Calculated properties

amorphous-phase InGaZnO₄, O atom (of a hydroxyl; neighbours Zn at 1.95 Å (which has 4 O), In at 2.11 Å (6 O), In at 2.41 Å (6 O); H at 0.979 Å; 0.98 Å from the defect) at interstitial H (charge +1; as a hydroxyl; nearest metals Zn at 2.3 Å, Zn at 2.5 Å, In at 2.5 Å, In at 2.6 Å and In at 2.8 Å), 1 eV smearing, energy calibration from the experimental ZnO peak position by LAK with a full core hole on r2SCAN geometries (remark: not checked against measurements; a learned potential made the glass) → σ_peak (O K-edge absorption, 1st of 3 peaks) 1.20 Mb, maximum cross-section σ_max of O K-edge absorption peak 2 of 3 0.82 Mb, maximum cross-section of the 3rd of 3 peaks in the O K-edge absorption spectrum 0.60 Mb